{"compound": "reaction Ru(Me-amd)2* + H* → Ru(Me-amd)* + HMe-amd* on Ru(0001)", "system": "HMe-amd: N,N'-dimethylacetamidine, Me-amd: N,N'-dimethylacetamidinate", "method": "rev-vdW-DF2", "remark": "this method puts whole depositions too far uphill", "reaction energy relative to isolated adsorbed species, without coadsorbate interactions [eV]": 0.49}
{"compound": "amorphous SiO2 with 4.1 OH per nm²", "system": "reaction WF6 → WF5* + F* at a full inhibitor layer of bis(dimethylamino)dimethylsilane (bound by SiMe2(NMe2)2 + H* → SiC4H12N* + C2H7N; 2.1 per nm²), 1.45 nm² cell", "method": "rev-vdW-DF2//r²SCAN+rVV10", "remark": "not checked against measurements; an unconfirmed saddle; one patch of a glass that a learned potential made; the slab has a lower form", "apparent barrier (transition state vs. separated reactants) [eV]": 1.37, "activation barrier from the adsorbed state [eV]": 1.73, "shift of the transition-state energy by the inhibitor, inhibited less uninhibited surface, each at its best site [eV]": 0.83}
{"compound": "gas-phase reaction Ir(iPr-amd)(chd) + H2 → IrH(chd) + HiPr-amd", "system": "chd: 1,3-cyclohexadiene, iPr-amd: N,N'-diisopropylacetamidinato", "method": "ωB97M(2)//PBE0-D3(BJ)", "remark": "not checked against measurements; the saddle lies below the separated products; oxidative addition wasn't searched", "single-step enthalpy barrier at 298 K from separated reactants [kJ/mol]": 53.7}
{"compound": "hydrogen-covered silicon (001)-2×1 surface with a single germanium atom in the nearest like top-layer site without a bond to the reaction site", "system": "reaction H* + H* → H2(g) (recombinative desorption) at neighbouring atoms of two dimers in one row (Si-H and Si-H), surface cell area 2.36 nm²", "method": "transition-state theory on HSE06-D3(BJ)//r²SCAN+rVV10", "remark": "r2SCAN+rVV10 missed its lab check on barriers", "lg(k/s⁻¹) at 400 °C": -3.0, "lg(k/s⁻¹) at 600 °C": 1.0, "lg(k/s⁻¹) at 800 °C": 3.5, "lg(k/s⁻¹) at 1000 °C": 5.2}
{"compound": "gaseous PtCl3⁻", "system": "singlet, anion of: platinum trichloride", "method": "ωB97X-D3(BJ)", "Hirshfeld atomic charge of Pt [e]": 0.16, "lowest net atomic charge on Cl from Hirshfeld population analysis [e]": -0.43, "Hirshfeld charge of the most positive chlorine atom [e]": -0.31}
{"compound": "gaseous HfCl2⁻", "system": "doublet, anion of: hafnium dichloride", "method": "ωB97X-D3(BJ)", "distance between the central Hf atom and a coordinating Cl atom [angstrom]": 2.412, "∠Cl–Hf–Cl [deg]": 180}
{"compound": "gaseous MoCl2(NCMe)2⁻", "system": "quartet, anion of: bis(acetonitrile)dichloromolybdenum", "method": "B2GP-PLYP-D3(BJ)//ωB97X-D3(BJ)", "remark": "a ground state's spin is unsure; the ion is at best metastable", "sextet–quartet electronic energy gap, E(sextet) − E(quartet) [eV]": 0.41}
{"compound": "platinum replacing one silicon atom in the topmost atomic plane of the cobalt/silicon-terminated (100) surface of CoSi", "method": "r²SCAN+rVV10 on rescaled rev-vdW-DF2 geometries", "remark": "the same calculation in rev-vdW-DF2 missed its lab check on pure metals; the slab may have a lower magnetic state; the clean slab may be magnetic", "formation energy of substitutional Pt on the Si site (referenced to the elemental solids) [eV]": 1.55}
{"compound": "TiO₂ in the rutile structure with Hf occupying 3 of the Ti sites in 8 formula units", "system": "single SQS, zero stress, space group Imm2, ideal rutile axes with a ≤ b", "method": "DFT (LDA)", "remark": "not checked against measurements; the cell is polar, so this may be a frozen ferroelectric's response; undoped rutile TiO2 comes out much too soft; includes local shifts around the defects", "ionic contribution to the polarization based on formal charges [μC/cm²]": 12.1}
{"compound": "In₅Bi₃", "space_group": "No. 140", "system": "crystal structure from r2SCAN", "method": "LAK", "remark": "without dispersion, so weakly bound layers or chains may lie too far apart", "(ρ₀λ)_a, constant mean free path [×10⁻¹⁶ Ω m²]": 18.4, "(ρ₀λ)_c, constant mean free path [×10⁻¹⁶ Ω m²]": 24.2, "ρλ product (constant mean free path, from the direction-averaged conductivity) [×10⁻¹⁶ Ω m²]": 20.0}
{"compound": "gas-phase dissociative electron attachment e⁻ + HfF4(NCMe) → HfF4⁻ + MeCN", "system": "NCMe: acetonitrile", "method": "r²SCAN-D4//ωB97X-D3(BJ)", "remark": "not checked against measurements", "0 K thermochemical threshold energy [eV]": 0.38}
{"compound": "initially bare (110) surface of rutile SnO₂ after exchanging 7.0 oxygen atoms per square nanometer for 2 chlorine atoms apiece", "system": "surface unit cell of 1.29 nm²", "method": "r²SCAN+rVV10", "remark": "a rebuilt layer, which a real surface needn't reach; from a provisional projection; sensitive to the slab's thickness", "average Sn-O back-bond ICOHP before surface modification (bonds that stay intact, surface Sn that receives 2 added Cl) [eV]": -4.45, "avg. ICOHP (Sn–O back bonds, intact), after modification, surface Sn bound to 2 added Cl [eV]": -4.78}
{"compound": "SiH₂N(C(CH₃)(NCH₃))(CH₃) on Ni/Si-terminated NiSi(111)", "method": "rev-vdW-DF2", "net adsorbate charge (Bader partitioning of the electron density) [e]": -1.37, "work function change upon adsorption at one adsorbate per 1.16 nm² [eV]": -0.86, "top harmonic vibrational frequency of the adsorbed species [cm⁻¹]": 3031}
{"compound": "amorphous InGaZnO₄ (a-InGaZnO₄)", "system": "Ga atom (bonded to 4 O at 1.83 to 1.86 Å) (the higher in coupling of 2 such), pristine, quenched model 8", "method": "r²SCAN with semicore states", "remark": "such values missed their lab check; a learned potential made the glass", "⁷¹Ga quadrupole coupling C_Q (eQV_zz/h) [MHz]": 16.2}
{"compound": "AlN (wurtzite), B content 16.7% of cation sites", "system": "(0001) layer biaxially strained by +1%, one quasi-random Al₄₀B₈N₄₈ structure, one polar domain", "method": "DFT (LDA)", "remark": "not checked against measurements", "e33 [C m⁻²]": 1.74, "e31 [C m⁻²]": -0.53, "e15 [C m⁻²]": -0.14, "piezoelectric stress constant e31,f of a clamped thin film [C m⁻²]": -1.10}
{"compound": "wurtzite GaN", "space_group": "P63mc", "system": "K on Ga's site, net spin 1 μB at charge +1 and 2 μB at charge 0", "method": "HISS", "remark": "the spin is unsure; may be a broken-symmetry spin state; such barriers missed their lab check, and real ones can be far lower", "classical hole capture barrier at charge 0 from the configuration coordinate diagram [eV]": 0.07, "Marcus-theory energy barrier to hole capture, initial charge 0 [eV]": 0.06}
{"compound": "amorphous 1:2:1 indium-gallium-zinc oxide", "system": "O atom (neighbours Ga at 1.83 Å (which has 4 O), Zn at 1.96 Å (5 O), In at 2.14 Å (5 O)), no defects, quench #3, broadening = 1 eV, energy calibrated to expt. ZnO peak", "method": "r²SCAN with a full core hole", "remark": "such values missed their lab check; a learned potential made the glass", "O K-edge onset energy (σ = 0.25 Mb) [eV]": 532.02, "O K-edge XAS intensity-weighted average energy (IWAE, 528–548 eV) [eV]": 538.54, "photon energy of the 1st of 4 absorption maxima at the oxygen K edge [eV]": 534.1, "O K-edge XAS peak position (peak 2 of 4) [eV]": 536.8, "energy of the 3rd of 4 absorption maxima at the oxygen K edge [eV]": 539.8, "location of the 4th of 4 maxima in the O K-edge absorption cross-section [eV]": 542.4}
{"compound": "one Ar atom on free-standing monolayer h-BN with a single N vacancy", "system": "the relaxed defect's two sides differ, and one is called the upper", "method": "rev-vdW-DF2 on r²SCAN+rVV10 geometries", "remark": "r2SCAN+rVV10 missed its lab check on the few such cases measured; partly strain, at r2SCAN+rVV10's lattice constant", "potential energy at the permeation saddle point relative to infinite gas–sheet separation [eV]": 8.65, "barrier to pass through the sheet from its physisorption well on the upper side [eV]": 8.75}
{"compound": "BaIn2", "space_group": "Imma", "system": "r2SCAN structure, axes a < b < c", "method": "r²SCAN + SOC + Boltzmann transport with a constant mean free path", "remark": "the same calculation in r2SCAN missed its lab check", "low-field ordinary Hall constant at 295 K for a field applied along the a direction (positive if hole-like) [×10⁻¹⁰ m³/C]": 8.21, "ordinary Hall coefficient for B ∥ b and ωcτ ≪ 1 at 295 K (RH < 0 for electrons) [×10⁻¹⁰ m³/C]": 16.4, "295 K low-field ordinary Hall coefficient (B along c, electrons negative, holes positive) [×10⁻¹⁰ m³/C]": 3.98, "295 K ordinary Hall coeff. (low field, avg. over directions, − for electrons, + for holes) [×10⁻¹⁰ m³/C]": 9.54}
{"compound": "gaseous Si(SH)2⁺", "system": "doublet, cation of: bis(sulfanyl)silicon", "method": "ωB97X-D3(BJ)", "distance between the central Si atom and a coordinating S atom [angstrom]": 2.048, "∠S–Si–S [deg]": 117}
{"compound": "adsorbate-free Co(0001)", "system": "surface Co atom (bonded to H and 9 Co; level with the adsorbate-free surface's top heavy atom; one of 2 alike) beside the adsorbed product of the step EtSH → SEt* + H* (EtSH dissociates at a bond to H), 1.19 nm⁻² coverage", "method": "r²SCAN on r²SCAN+rVV10 geometries", "remark": "the product may have lower forms", "Co Bader charge (ground state) [e]": 0.05, "Bader charge on core-ionised Co, counting the hole's positive charge [e]": -0.06, "spin magnetic moment localised on the cobalt site in the ground state (GS) [μ_B]": 1.79, "on-site spin magnetic moment μs of Co (XPS final state, with core hole) [μ_B]": 0.48}
{"compound": "layered Ruddlesden-Popper perovskite Sr₃Sn₂O₇", "system": "zero-stress Cmc2_1 structure, axes as in the ideal tetragonal RP cell, a ≤ b", "method": "DFT-PBEsol", "remark": "the same calculation in PBEsol on the r2SCAN+rVV10 structure missed its lab check", "optical relative permittivity parallel to a": 4.19, "relative permittivity at optical frequencies for E ∥ b": 4.19, "clamped-ion dielectric constant in the c direction": 4.15}
{"compound": "gaseous WMe6⁺", "system": "doublet, rearranged, cation of: hexamethyltungsten", "method": "ωB97X-D3(BJ)", "zero-point vibrational energy [eV]": 5.894}
{"compound": "gaseous Al(SiH3)Cl⁻", "system": "singlet, anion of: chloro(silyl)aluminium", "method": "ωB97X-D3(BJ)", "d(Al–Si) [angstrom]": 2.581, "d(Al–Cl) [angstrom]": 2.275, "chlorine–aluminum–silicon angle [deg]": 91}
{"compound": "AlN (wurtzite), Y content 33.3% of cation sites", "system": "(0001) film, +1% epitaxial strain, one Al₃₂Y₁₆N₄₈ SQS supercell", "method": "r²SCAN+rVV10", "mean Z*⊥(Al), perpendicular to c [e]": 2.63, "mean transverse (Born) effective charge Z*T of Al for displacement and polarization along c [e]": 2.73, "mean Z*⊥(Y), perpendicular to c [e]": 3.17, "mean transverse (Born) effective charge Z*T of Y for displacement and polarization along c [e]": 3.38, "mean Z*⊥(N), perpendicular to c [e]": -2.81, "mean transverse (Born) effective charge Z*T of N for displacement and polarization along c [e]": -2.94}
{"compound": "the reaction CH3CHCH2* → CH3CHCH* + H* on Si-terminated tetragonal WSi2(112)", "method": "harmonic transition-state theory on optB88-vdW//rev-vdW-DF2", "remark": "the same calculation in rev-vdW-DF2 missed its lab check on barriers", "log10(k1/s⁻¹), forward step, T = 200 °C": 2.0, "log10(k1/s⁻¹), forward step, T = 300 °C": 3.9, "log10(k1/s⁻¹), forward step, T = 400 °C": 5.2, "log₁₀(k_−1/s⁻¹), reverse step, per site with θ = 1 for each reacting adsorbate, T = 300 °C": 1.3, "log10 of the reactive sticking coefficient at 300 °C": -2.9}
{"compound": "free-standing monolayer WS2 (2H) under 4% biaxial tension", "method": "r²SCAN+rVV10 + SOC", "remark": "such values missed their lab check", "E_VBM vs. vacuum [eV]": -5.67}
{"compound": "amorphous 2:2:1 indium-gallium-zinc oxide", "system": "Zn atom (bonded to 4 O; 3.81 Å from the defect) at interstitial H (charge -1; as a hydroxyl; nearest metals Zn at 2.6 Å, In at 2.7 Å, In at 2.8 Å, In at 3.0 Å and Ga at 3.2 Å)", "method": "DFT-r2SCAN", "remark": "such values missed their lab check; a learned potential made the glass; metals trap two of the electrons, and in HSE06 such forms are almost never as stable as charge +1; includes a lasting rearrangement of the glass; the sign means little, as η is near 1", "C_Q(⁶⁷Zn) [MHz]": 10.1, "quadrupolar asymmetry parameter ηQ": 0.97}
{"compound": "wz-AlN:Be,Ge with 12.5% Be and 12.5% Ge as percentages of all cation sites", "system": "no applied stress, one SQS realization with cell contents Al₃₆Be₆Ge₆N₄₈", "method": "r²SCAN+rVV10", "mean atomic charge of Al from Bader analysis [e]": 2.50, "mean atomic charge of Ge from Bader analysis [e]": 2.08, "mean atomic charge of Be from Bader analysis [e]": 1.73, "mean atomic charge of N from Bader analysis [e]": -2.35}
{"compound": "Si(100)-(2×1) surface with every dimer terminated by one H per atom, loaded with 3.4 HF/nm²", "system": "surface unit cell of 1.18 nm²", "method": "RPBE//r²SCAN+rVV10", "remark": "a rebuilt layer, which a real surface needn't reach; r2SCAN+rVV10 missed its lab check on level shifts", "shift of the vacuum level from the unmodified surface, relative to the potential deep in the slab [eV]": 0.59}
{"compound": "gaseous AlMe3(OMe2)", "system": "name: (dimethyl ether)trimethylaluminium", "method": "ωB97M-V//ωB97X-D3(BJ)", "carbon 2p content of the orbital containing the added electron in the fragmented negative ion [%]": 56, "oxygen 2p content of the orbital containing the added electron in the fragmented negative ion [%]": 28, "hydrogen 1s content of the orbital containing the added electron in the fragmented negative ion [%]": 6, "carbon 2s content of the orbital containing the added electron in the fragmented negative ion [%]": 6, "square root of the mean-square radius of the fragmented anion's excess-electron orbital [angstrom]": 2.1}
{"compound": "gaseous ZrClBr3⁺", "system": "doublet, cation of: tribromochlorozirconium", "method": "ωB97X-D3(BJ)", "d(Zr–Cl) [angstrom]": 2.263, "shortest centre–ligand Zr–Br bond distance [angstrom]": 2.403, "longest Zr(center)–Br(ligand) distance [angstrom]": 2.533, "smallest bromine–zirconium–bromine angle [deg]": 70, "maximum bond angle θ(Br-Zr-Br) [deg]": 116, "narrowest Br–Zr–Cl angle [deg]": 115}